Relaxed structures from a DFT study of Y on B's site at the coherent twin boundary on (111) in BAs (F-43m); a rotation twin

They can include metastable forms, forms that only their symmetry keeps from distorting, and reference structures, such as a clean host or a free molecule. Many lattices were held, and may come from another functional. Learned potentials proposed many of the starting structures, and made any amorphous part.

A periodic cell with the fault and a point defect at one site (144 As, 143 B and 1 Y atoms), relaxed in r2SCAN:
288
Lattice="10.1538 -5.8623 0 0 11.7246 0 0 0 33.2042" pbc="T T T"
As 8.435 -2.944 2.022
As 3.364 -0.008 2.028
As 6.749 -0.013 2.033
As 10.135 -0.037 2.002
As 1.675 2.917 2.029
As 5.052 2.917 2.038
As 8.439 2.912 2.023
As 3.364 5.851 2.033
As 6.742 5.851 2.023
As 10.136 5.852 2.033
As 1.668 8.777 2.022
As 5.036 8.795 2.002
B 10.135 -3.915 2.717
B 5.052 -0.984 2.72
B 8.441 -0.995 2.717
B 3.359 1.939 2.734
B 6.746 1.941 2.723
B 10.131 1.902 2.665
B 1.675 4.867 2.719
B 5.054 4.872 2.723
B 8.439 4.872 2.712
B 3.359 7.807 2.717
B 6.713 7.822 2.666
B 1.677 10.734 2.717
As 10.131 1.885 4.71
As 6.699 7.831 4.71
As 10.136 -3.915 4.787
As 5.05 -0.979 4.796
As 8.439 -0.997 4.793
As 3.34 1.929 4.814
As 6.742 1.938 4.796
As 1.677 4.863 4.796
As 5.05 4.87 4.796
As 8.443 4.875 4.78
As 3.357 7.806 4.793
As 1.679 10.735 4.787
B 10.151 3.819 5.349
B 8.382 6.881 5.349
B 6.738 -1.955 5.481
B 10.136 -1.965 5.495
B 1.648 0.951 5.542
B 5.045 0.972 5.499
B 8.437 0.955 5.474
B 3.365 3.883 5.499
B 6.753 3.898 5.468
B 1.676 6.813 5.481
B 5.046 6.829 5.474
B 3.367 9.76 5.495
As 8.181 -4.584 7.334
As 0.12 9.377 7.335
As 6.763 3.904 7.536
As 3.383 -1.952 7.577
As 6.713 -1.891 7.571
As 1.546 0.891 7.639
As 8.426 0.922 7.559
As 5.036 0.987 7.578
As 0.002 3.905 7.576
As 3.372 3.868 7.578
As 1.72 6.758 7.571
As 5.013 6.835 7.559
B 8.472 2.844 8.213
B 6.7 5.914 8.214
B 8.401 -2.803 8.258
B 3.332 0.018 8.277
B 6.712 0.023 8.266
B 10.15 -0.012 8.266
B 1.682 2.875 8.277
B 5.072 2.929 8.27
B 3.377 5.8 8.266
B 1.773 8.676 8.258
B 5.066 8.795 8.266
Y 9.295 5.367 8.714
As 5.098 -2.904 10.366
As 8.482 -2.91 10.367
As 3.428 0.022 10.385
As 6.795 0.02 10.368
As 5.096 2.943 10.367
As 8.498 2.932 10.371
As 1.733 2.957 10.384
As 0.034 5.867 10.366
As 3.415 5.874 10.368
As 6.789 5.894 10.371
As 1.72 8.8 10.367
As 0.193 0.111 10.895
B 3.409 -1.935 11.074
B 6.794 -1.935 11.076
B 5.117 0.993 11.082
B 8.505 0.976 11.073
B 0.029 3.919 11.074
B 3.418 3.935 11.082
B 6.79 3.92 11.053
B 1.721 6.852 11.075
B 5.098 6.877 11.073
B 8.495 -4.841 11.157
B 1.88 1.084 11.239
B 0.055 9.777 11.157
As 3.411 -1.938 13.148
As 0.027 3.924 13.148
As 6.8 3.926 13.138
As 8.462 -4.848 13.205
As 6.792 -1.935 13.151
As 5.113 0.999 13.159
As 8.496 0.99 13.151
As 3.421 3.929 13.159
As 1.72 6.85 13.151
As 5.105 6.862 13.151
As 0.032 9.752 13.205
As 1.799 1.038 13.262
B 5.103 -0.958 13.84
B 8.487 -0.964 13.838
B 6.805 1.971 13.836
B 1.722 4.899 13.84
B 5.109 4.908 13.836
B 8.486 4.9 13.847
B 3.409 7.833 13.838
B 6.777 -3.876 13.875
B 1.733 -0.957 13.862
B 0.038 1.98 13.862
B 3.465 2.001 13.918
B 0.032 7.808 13.875
As 6.783 -3.884 15.934
As 1.724 -0.964 15.927
As 5.101 -0.961 15.914
As 8.486 -0.962 15.913
As 0.027 1.976 15.927
As 6.8 1.973 15.913
As 1.718 4.899 15.914
As 5.108 4.904 15.913
As 8.485 4.899 15.918
As 0.027 7.817 15.934
As 3.409 7.831 15.913
As 3.438 1.985 15.96
B 5.093 -2.912 16.614
B 8.483 -2.913 16.61
B 0.025 0.015 16.604
B 3.415 0.018 16.615
B 6.794 0.016 16.6
B 1.723 2.95 16.615
B 8.489 2.944 16.608
B 5.121 2.957 16.628
B 0.025 5.868 16.614
B 3.41 5.876 16.6
B 6.793 5.88 16.608
B 1.718 8.804 16.61
As 5.091 -2.917 18.68
As 8.48 -2.917 18.678
As 0.019 0.012 18.674
As 3.406 0.012 18.681
As 6.788 0.013 18.672
As 1.712 2.945 18.681
As 5.108 2.95 18.688
As 8.482 2.943 18.677
As 0.019 5.869 18.68
As 3.404 5.874 18.672
As 6.789 5.875 18.677
As 1.713 8.803 18.678
B 8.479 -4.873 19.363
B 3.401 -1.942 19.37
B 6.785 -1.941 19.363
B 1.711 0.989 19.363
B 5.098 0.99 19.365
B 8.48 0.987 19.362
B 0.018 3.918 19.369
B 3.406 3.921 19.365
B 6.793 3.923 19.373
B 1.711 6.848 19.363
B 5.094 6.851 19.363
B 0.019 9.781 19.363
As 8.474 -4.876 21.431
As 3.396 -1.945 21.435
As 6.78 -1.945 21.431
As 1.704 0.986 21.431
As 5.091 0.986 21.432
As 8.473 0.985 21.431
As 0.012 3.916 21.435
As 3.398 3.918 21.432
As 6.785 3.919 21.437
As 1.705 6.847 21.431
As 5.088 6.848 21.431
As 0.012 9.779 21.431
B 6.78 -3.9 22.118
B 1.702 -0.969 22.12
B 5.087 -0.969 22.12
B 8.472 -0.97 22.119
B 0.011 1.961 22.12
B 3.396 1.962 22.118
B 6.781 1.962 22.12
B 1.703 4.893 22.12
B 5.089 4.894 22.12
B 8.474 4.894 22.121
B 0.011 7.824 22.118
B 3.395 7.824 22.12
As 6.774 -3.904 24.185
As 1.697 -0.973 24.186
As 5.082 -0.972 24.186
As 8.466 -0.973 24.185
As 0.006 1.958 24.186
As 3.391 1.959 24.184
As 6.775 1.958 24.186
As 1.698 4.89 24.185
As 5.082 4.89 24.186
As 8.468 4.89 24.186
As 0.005 7.82 24.185
As 3.389 7.821 24.186
B 5.081 -2.927 24.874
B 8.465 -2.928 24.873
B 0.004 0.003 24.875
B 3.388 0.004 24.874
B 6.773 0.004 24.874
B 1.697 2.935 24.874
B 5.081 2.935 24.874
B 8.466 2.935 24.874
B 0.004 5.865 24.874
B 3.389 5.866 24.874
B 6.774 5.866 24.874
B 1.696 8.797 24.874
As 8.459 -2.932 26.963
As 3.382 0 26.963
As 6.767 0 26.963
As 10.152 -0.001 26.963
As 1.691 2.93 26.963
As 5.075 2.931 26.963
As 8.46 2.931 26.964
As 3.383 5.862 26.963
As 6.767 5.862 26.963
As 10.151 5.861 26.962
As 1.69 8.793 26.963
As 5.075 8.793 26.963
B 10.151 -3.911 27.654
B 5.074 -0.977 27.655
B 8.459 -0.978 27.655
B 3.382 1.953 27.656
B 6.766 1.953 27.656
B 10.151 1.953 27.656
B 1.69 4.884 27.655
B 5.074 4.884 27.656
B 8.458 4.884 27.656
B 3.381 7.815 27.655
B 6.766 7.816 27.656
B 1.688 10.747 27.654
As 10.146 -3.915 29.717
As 5.069 -0.98 29.719
As 8.454 -0.982 29.719
As 3.377 1.95 29.721
As 6.762 1.95 29.72
As 10.146 1.95 29.721
As 1.685 4.88 29.719
As 5.069 4.881 29.72
As 8.453 4.881 29.721
As 3.376 7.813 29.719
As 6.761 7.812 29.721
As 1.683 10.744 29.717
B 6.76 -1.958 30.406
B 10.146 -1.964 30.401
B 1.683 0.972 30.407
B 5.069 0.973 30.408
B 8.452 0.971 30.407
B 3.377 3.903 30.408
B 6.759 3.903 30.407
B 10.144 3.904 30.408
B 1.684 6.834 30.406
B 5.067 6.834 30.407
B 8.453 6.834 30.408
B 3.372 9.768 30.401
As 6.752 -1.961 32.473
As 10.14 -1.97 32.464
As 1.678 0.969 32.476
As 5.063 0.969 32.477
As 8.447 0.965 32.474
As 3.371 3.9 32.477
As 6.752 3.898 32.475
As 10.138 3.9 32.477
As 1.678 6.828 32.473
As 5.06 6.833 32.474
As 8.446 6.83 32.477
As 3.364 9.767 32.464
B 10.139 -0.024 33.146
B 5.049 8.793 33.147
B 8.446 -2.94 33.159
B 3.369 -0.007 33.162
B 6.754 -0.009 33.166
B 1.679 2.922 33.163
B 5.06 2.921 33.169
B 8.443 2.921 33.16
B 3.369 5.853 33.166
B 6.751 5.851 33.16
B 10.139 5.854 33.167
B 1.677 8.784 33.159

A periodic cell with the fault and a point defect at one site (144 As, 143 B and 1 Y atoms), relaxed in r2SCAN:
288
Lattice="10.1538 -5.8623 0 0 11.7246 0 0 0 33.2042" pbc="T T T"
As 5.103 -2.946 2.035
As 8.48 -2.946 2.025
As 0.018 -0.011 2.029
As 3.413 -0.011 2.019
As 6.791 -0.012 2.029
As 1.719 2.918 2.018
As 5.119 2.933 1.998
As 8.486 2.914 2.018
As 0.019 5.824 1.998
As 3.406 5.85 2.029
As 6.791 5.853 2.025
As 1.715 8.775 2.019
B 6.796 -3.924 2.73
B 1.716 -0.99 2.707
B 5.101 -0.991 2.719
B 8.48 -0.996 2.716
B 0.02 1.947 2.714
B 6.795 1.944 2.713
B 3.442 1.96 2.662
B 1.714 4.867 2.713
B 5.102 4.878 2.716
B 8.478 4.872 2.713
B 0.023 7.764 2.661
B 3.408 7.803 2.719
As 3.456 1.968 4.707
As 0.023 7.747 4.706
As 6.814 -3.935 4.811
As 1.712 -0.989 4.776
As 5.105 -0.993 4.792
As 8.477 -1 4.792
As 0.018 1.947 4.784
As 6.797 1.944 4.789
As 1.715 4.865 4.789
As 5.104 4.883 4.792
As 8.476 4.872 4.783
As 3.412 7.8 4.792
B 1.772 1.018 5.345
B 0.004 9.68 5.344
B 8.507 -4.912 5.538
B 3.402 -1.964 5.465
B 6.79 -1.98 5.496
B 8.479 0.95 5.477
B 5.109 0.966 5.471
B 0.019 3.897 5.492
B 3.417 3.907 5.477
B 6.788 3.897 5.491
B 1.717 6.817 5.471
B 5.109 6.834 5.495
As 1.973 1.277 7.331
As 10.034 3.515 7.329
As 3.391 -1.958 7.533
As 8.609 -4.971 7.635
As 6.782 -1.995 7.574
As 10.153 -1.958 7.573
As 8.435 0.896 7.568
As 5.142 0.973 7.555
As 6.771 3.911 7.573
As 3.441 3.971 7.568
As 1.729 6.784 7.555
As 5.119 6.849 7.574
B 3.455 0.051 8.21
B 1.682 8.707 8.21
B 8.473 -2.987 8.273
B 5.082 -2.934 8.266
B 6.778 -0.062 8.262
B 8.382 2.814 8.254
B 5.089 2.933 8.262
B 1.754 3.058 8.255
B 0.005 5.851 8.262
B 3.443 5.886 8.263
B 6.824 5.88 8.273
Y 0.857 -0.496 8.711
As 5.058 -2.92 10.364
As 8.422 -2.906 10.381
As 3.365 0.031 10.368
As 6.74 0.012 10.364
As 10.121 0.005 10.363
As 8.434 2.938 10.364
As 1.673 2.952 10.364
As 5.057 2.958 10.363
As 3.36 5.882 10.364
As 6.727 5.884 10.381
As 1.656 8.795 10.368
As 9.963 -5.751 10.894
B 3.364 -1.942 11.049
B 6.737 -1.928 11.078
B 10.126 -1.943 11.071
B 5.057 1.014 11.069
B 8.433 0.989 11.072
B 3.36 3.927 11.072
B 6.746 3.927 11.071
B 1.65 6.838 11.069
B 5.038 6.855 11.078
B 8.275 -4.778 11.235
B 1.66 1.022 11.154
B 10.099 3.915 11.154
As 3.354 -1.936 13.135
As 10.127 -1.938 13.145
As 5.049 1 13.148
As 8.434 0.987 13.147
As 3.362 3.927 13.147
As 6.742 3.924 13.145
As 1.659 6.853 13.148
As 6.733 -1.934 13.155
As 1.693 1.015 13.202
As 10.122 3.89 13.202
As 5.041 6.861 13.155
As 8.356 -4.824 13.259
B 1.668 -0.963 13.844
B 5.045 -0.955 13.833
B 8.432 -0.963 13.837
B 6.745 1.97 13.835
B 1.667 4.899 13.835
B 5.05 4.905 13.837
B 3.349 7.834 13.833
B 6.689 -3.862 13.914
B 10.117 -3.882 13.859
B 10.123 1.945 13.872
B 3.377 1.986 13.872
B 8.42 4.904 13.859
As 10.128 -3.887 15.924
As 1.669 -0.964 15.916
As 5.047 -0.96 15.91
As 8.437 -0.964 15.911
As 3.372 1.977 15.931
As 6.745 1.968 15.909
As 10.128 1.954 15.931
As 1.669 4.9 15.909
As 5.053 4.901 15.911
As 8.431 4.897 15.924
As 3.355 7.834 15.91
As 6.717 -3.878 15.956
B 10.129 -5.848 16.601
B 5.034 -2.906 16.625
B 8.431 -2.913 16.611
B 3.361 0.018 16.605
B 6.744 0.013 16.597
B 10.13 0.005 16.611
B 1.671 2.949 16.607
B 5.061 2.95 16.611
B 8.436 2.94 16.607
B 3.36 5.878 16.597
B 6.739 5.879 16.611
B 1.666 8.805 16.605
As 10.135 -5.851 18.671
As 5.047 -2.914 18.685
As 8.442 -2.918 18.677
As 3.366 0.012 18.674
As 6.75 0.011 18.669
As 10.135 0.006 18.676
As 1.675 2.945 18.675
As 5.063 2.945 18.677
As 8.442 2.94 18.675
As 3.366 5.874 18.669
As 6.748 5.873 18.677
As 1.673 8.805 18.674
B 8.443 -4.875 19.36
B 3.361 -1.94 19.369
B 6.749 -1.942 19.362
B 10.136 -1.945 19.366
B 1.674 0.988 19.359
B 5.06 0.988 19.359
B 8.443 0.985 19.36
B 3.369 3.92 19.36
B 6.753 3.919 19.366
B 10.135 3.918 19.359
B 1.674 6.849 19.359
B 5.056 6.851 19.362
As 8.45 -4.878 21.428
As 3.37 -1.945 21.433
As 6.757 -1.946 21.429
As 10.143 -1.948 21.432
As 1.68 0.985 21.428
As 5.066 0.984 21.428
As 8.449 0.983 21.428
As 3.373 3.916 21.428
As 6.759 3.916 21.432
As 10.142 3.916 21.428
As 1.681 6.846 21.428
As 5.064 6.847 21.429
B 6.758 -3.902 22.115
B 10.143 -3.902 22.117
B 1.68 -0.97 22.118
B 5.066 -0.97 22.117
B 8.451 -0.971 22.117
B 3.374 1.961 22.114
B 6.759 1.96 22.116
B 10.143 1.96 22.114
B 1.682 4.892 22.116
B 5.066 4.892 22.117
B 8.451 4.892 22.117
B 3.373 7.823 22.117
As 6.765 -3.905 24.181
As 10.15 -3.906 24.183
As 1.687 -0.974 24.183
As 5.073 -0.974 24.183
As 8.457 -0.974 24.183
As 3.38 1.957 24.182
As 6.765 1.957 24.182
As 10.149 1.957 24.181
As 1.688 4.888 24.182
As 5.072 4.888 24.183
As 8.458 4.888 24.183
As 3.38 7.819 24.183
B 10.151 -5.86 24.871
B 5.074 -2.929 24.87
B 8.458 -2.929 24.87
B 3.381 0.002 24.871
B 6.766 0.002 24.871
B 10.15 0.002 24.871
B 1.689 2.933 24.87
B 5.073 2.933 24.871
B 8.458 2.933 24.87
B 3.381 5.865 24.871
B 6.766 5.865 24.87
B 1.689 8.796 24.871
As 5.08 -2.933 26.959
As 8.464 -2.933 26.959
As 0.003 -0.002 26.959
As 3.388 -0.002 26.96
As 6.772 -0.002 26.959
As 1.695 2.929 26.959
As 5.079 2.93 26.96
As 8.465 2.93 26.959
As 0.003 5.861 26.96
As 3.387 5.861 26.959
As 6.772 5.861 26.959
As 1.695 8.792 26.96
B 6.773 -3.91 27.653
B 1.697 -0.979 27.653
B 5.081 -0.979 27.652
B 8.465 -0.979 27.651
B 0.004 1.951 27.651
B 3.388 1.952 27.653
B 6.773 1.952 27.651
B 1.696 4.883 27.651
B 5.081 4.884 27.651
B 8.467 4.884 27.651
B 0.004 7.815 27.653
B 3.389 7.814 27.652
As 6.778 -3.913 29.718
As 1.702 -0.983 29.718
As 5.086 -0.982 29.716
As 8.47 -0.983 29.715
As 0.009 1.946 29.714
As 3.393 1.949 29.718
As 6.778 1.95 29.715
As 1.701 4.879 29.715
As 5.086 4.881 29.715
As 8.473 4.881 29.714
As 0.009 7.811 29.718
As 3.394 7.811 29.716
B 8.472 -4.891 30.404
B 3.397 -1.961 30.404
B 6.779 -1.96 30.405
B 1.702 0.97 30.405
B 5.088 0.971 30.403
B 8.471 0.971 30.402
B 0.009 3.898 30.397
B 3.395 3.903 30.403
B 6.783 3.905 30.397
B 1.703 6.833 30.403
B 5.086 6.834 30.405
B 0.011 9.765 30.405
As 8.477 -4.894 32.473
As 3.403 -1.965 32.471
As 6.784 -1.963 32.474
As 1.709 0.967 32.473
As 5.095 0.97 32.47
As 8.477 0.965 32.47
As 0.015 3.891 32.461
As 3.402 3.901 32.47
As 6.791 3.904 32.461
As 1.707 6.827 32.47
As 5.092 6.831 32.474
As 0.017 9.761 32.473
B 5.106 2.93 33.143
B 0.016 5.838 33.143
B 5.095 -2.942 33.166
B 8.476 -2.941 33.159
B 0.016 -0.009 33.163
B 3.404 -0.012 33.157
B 6.786 -0.01 33.162
B 1.709 2.922 33.155
B 8.478 2.921 33.155
B 3.401 5.853 33.162
B 6.785 5.855 33.159
B 1.712 8.782 33.157

A periodic cell with the fault and a point defect at one site (144 As, 143 B and 1 Y atoms), relaxed in r2SCAN:
288
Lattice="10.1538 -5.8623 0 0 11.7246 0 0 0 33.2042" pbc="T T T"
As 8.461 -2.932 2.049
As 6.768 0 2.045
As 10.153 -0.002 2.046
As 5.076 2.93 2.049
As 8.462 2.931 2.045
As 3.384 5.86 2.045
As 6.769 5.863 2.046
As 1.691 8.793 2.049
As 5.075 8.793 2.045
As 3.384 -0.001 2.051
As 1.692 2.931 2.052
As -0.001 11.724 2.052
B 6.767 -3.907 2.735
B 1.692 -0.976 2.743
B 5.077 -0.978 2.738
B 8.458 -0.977 2.734
B 0.001 1.953 2.743
B 3.383 1.953 2.743
B 6.77 1.955 2.735
B 1.692 4.886 2.739
B 5.079 4.886 2.734
B 8.46 4.884 2.739
B 0 7.813 2.734
B 3.384 7.813 2.734
As 6.764 -3.905 4.803
As 10.146 -3.905 4.819
As 5.079 -0.979 4.81
As 8.455 -0.975 4.803
As 3.391 1.958 4.819
As 6.773 1.957 4.803
As 1.692 4.888 4.81
As 5.081 4.887 4.803
As 8.458 4.883 4.81
As -0.001 7.81 4.803
As 3.384 7.81 4.803
As 1.692 10.738 4.818
B 6.769 -1.955 5.505
B 10.146 -1.945 5.494
B 1.692 0.976 5.502
B 5.088 0.978 5.495
B 8.461 0.976 5.495
B 3.391 3.917 5.494
B 6.768 3.907 5.505
B 10.149 3.896 5.494
B 1.692 6.84 5.505
B 5.077 6.839 5.494
B 8.449 6.84 5.495
B 3.389 9.758 5.494
As 6.769 -1.956 7.581
As 10.135 -1.928 7.559
As 1.692 0.976 7.583
As 5.108 0.979 7.559
As 8.461 0.976 7.564
As 3.402 3.934 7.559
As 6.768 3.907 7.581
As 10.139 3.878 7.558
As 1.692 6.839 7.581
As 5.077 6.838 7.564
As 8.429 6.841 7.559
As 3.398 9.74 7.558
B 8.463 -2.933 8.267
B 3.481 -0.057 8.263
B 6.791 -0.002 8.277
B 10.143 0.019 8.277
B 5.074 2.929 8.268
B 8.449 2.911 8.277
B 1.692 3.042 8.262
B 10.057 5.805 8.263
B 3.395 5.882 8.277
B 6.746 5.86 8.277
B 1.692 8.795 8.267
B 5.088 8.773 8.277
As 3.872 -0.282 10.277
Y 1.691 0.975 10.296
As 1.692 3.492 10.277
As 9.665 5.58 10.276
As 8.463 -2.933 10.362
As 6.857 -0.01 10.378
As 10.117 0.081 10.377
As 5.074 2.93 10.363
As 8.409 2.858 10.378
As 3.42 5.943 10.378
As 6.68 5.852 10.378
As 5.128 8.72 10.378
As 1.692 8.795 10.363
B 6.779 -1.961 11.067
B 10.078 -1.834 11.084
B 5.218 0.982 11.084
B 8.461 0.976 11.09
B 10.086 3.782 11.084
B 6.759 3.901 11.067
B 3.459 4.028 11.084
B 5.076 6.838 11.09
B 8.319 6.844 11.085
B 1.692 6.851 11.067
B 3.45 9.644 11.085
As 6.776 -1.959 13.141
As 10.148 -1.945 13.146
As 1.692 0.977 13.108
As 5.087 0.976 13.146
As 3.389 3.917 13.146
As 6.761 3.903 13.141
As 10.148 3.899 13.146
As 1.692 6.848 13.141
As 8.451 6.839 13.146
As 3.39 9.761 13.146
As 8.461 0.977 13.154
As 5.077 6.839 13.154
B 1.692 -0.97 13.822
B 5.083 -0.981 13.826
B 8.46 -0.976 13.841
B 0.006 1.95 13.822
B 3.377 1.95 13.822
B 6.77 1.953 13.842
B 10.152 1.952 13.842
B 1.691 4.893 13.826
B 5.077 4.886 13.842
B 8.454 4.881 13.826
B 3.385 7.814 13.842
B 6.767 7.815 13.842
As 6.768 -3.906 15.911
As 10.147 -3.904 15.894
As 5.077 -0.977 15.9
As 8.458 -0.977 15.91
As 3.39 1.958 15.893
As 6.769 1.956 15.911
As 1.691 4.887 15.9
As 5.078 4.885 15.91
As 8.46 4.885 15.9
As 0.001 7.815 15.911
As 3.382 7.815 15.911
As 1.692 10.74 15.894
B 5.075 -2.93 16.596
B 8.46 -2.931 16.6
B 0 0.001 16.583
B 3.382 0.001 16.583
B 6.767 0.001 16.596
B 10.153 -0.001 16.596
B 1.692 2.93 16.583
B 5.077 2.932 16.6
B 8.462 2.932 16.596
B 3.384 5.861 16.596
B 6.769 5.863 16.596
B 1.691 8.793 16.6
As 5.076 -2.929 18.666
As 8.46 -2.93 18.668
As 0 0.001 18.658
As 3.383 0.001 18.658
As 6.767 0 18.667
As 1.692 2.931 18.658
As 5.077 2.932 18.667
As 8.462 2.933 18.666
As 0 5.862 18.667
As 3.383 5.862 18.667
As 6.77 5.863 18.667
As 1.692 8.793 18.668
B 1.692 0.978 19.35
B 8.463 -4.885 19.354
B 3.383 -1.952 19.354
B 6.768 -1.954 19.357
B 5.075 0.977 19.354
B 8.461 0.978 19.354
B 0 3.907 19.354
B 3.383 3.907 19.354
B 6.769 3.909 19.357
B 1.691 6.839 19.357
B 5.076 6.84 19.354
B 0 9.773 19.355
As 8.463 -4.885 21.425
As 3.385 -1.952 21.425
As 6.769 -1.953 21.427
As 1.692 0.978 21.423
As 5.076 0.977 21.425
As 8.462 0.978 21.425
As 0.001 3.909 21.425
As 3.384 3.909 21.425
As 6.77 3.909 21.427
As 1.692 6.84 21.426
As 5.077 6.841 21.425
As 0 9.773 21.426
B 6.77 -3.908 22.115
B 1.692 -0.975 22.115
B 5.077 -0.976 22.116
B 8.462 -0.976 22.115
B 0 1.955 22.115
B 3.384 1.955 22.115
B 6.768 1.955 22.115
B 1.692 4.886 22.116
B 5.076 4.886 22.115
B 8.461 4.886 22.116
B 0 7.818 22.115
B 3.384 7.818 22.115
As 6.77 -3.907 24.184
As 1.693 -0.975 24.185
As 5.077 -0.976 24.185
As 8.462 -0.976 24.185
As 0.001 1.955 24.185
As 3.384 1.955 24.185
As 6.769 1.955 24.185
As 1.693 4.887 24.185
As 5.077 4.887 24.184
As 8.462 4.887 24.185
As 0 7.818 24.185
As 3.385 7.818 24.184
B 5.077 -2.93 24.876
B 8.462 -2.93 24.876
B 0 0.001 24.876
B 3.385 0.001 24.876
B 6.77 0.001 24.876
B 1.692 2.933 24.876
B 5.077 2.932 24.876
B 8.462 2.932 24.876
B 0 5.864 24.876
B 3.385 5.864 24.876
B 6.769 5.863 24.876
B 1.693 8.795 24.876
As 5.077 -2.93 26.968
As 8.462 -2.93 26.968
As 0 0.001 26.968
As 3.385 0.001 26.969
As 6.769 0.001 26.968
As 1.692 2.932 26.968
As 5.077 2.932 26.968
As 8.462 2.932 26.968
As 0 5.864 26.968
As 3.385 5.863 26.968
As 6.77 5.864 26.968
As 1.693 8.794 26.968
B 6.77 -3.907 27.663
B 1.693 -0.976 27.663
B 5.077 -0.976 27.663
B 8.462 -0.976 27.663
B 0.001 1.955 27.663
B 3.385 1.955 27.663
B 6.77 1.956 27.663
B 1.693 4.887 27.663
B 5.078 4.886 27.663
B 8.462 4.886 27.663
B 0 7.818 27.663
B 3.385 7.818 27.663
As 6.769 -3.908 29.731
As 1.692 -0.976 29.731
As 5.077 -0.977 29.731
As 8.462 -0.977 29.731
As 0 1.954 29.731
As 3.384 1.954 29.73
As 6.769 1.955 29.731
As 1.692 4.886 29.731
As 5.077 4.885 29.731
As 8.461 4.886 29.731
As 0 7.817 29.731
As 3.384 7.817 29.731
B 8.462 -4.885 30.42
B 3.384 -1.953 30.42
B 6.769 -1.954 30.42
B 1.692 0.978 30.421
B 5.076 0.978 30.42
B 8.462 0.978 30.42
B 0 3.908 30.42
B 3.384 3.908 30.42
B 6.769 3.909 30.421
B 1.692 6.84 30.42
B 5.077 6.84 30.42
B 0 9.772 30.42
As 8.462 -4.886 32.491
As 3.384 -1.954 32.491
As 6.769 -1.954 32.491
As 1.692 0.977 32.493
As 5.076 0.977 32.49
As 8.461 0.977 32.49
As 0 3.908 32.491
As 3.384 3.908 32.491
As 6.768 3.908 32.491
As 1.692 6.84 32.491
As 5.076 6.839 32.49
As 0 9.771 32.491
B 5.076 -2.931 33.18
B 8.463 -2.932 33.181
B 0 0 33.183
B 3.384 0 33.183
B 6.768 0 33.18
B 1.692 2.931 33.183
B 5.075 2.93 33.181
B 8.462 2.931 33.18
B 0 5.862 33.18
B 3.384 5.862 33.18
B 6.769 5.863 33.18
B 1.692 8.795 33.181
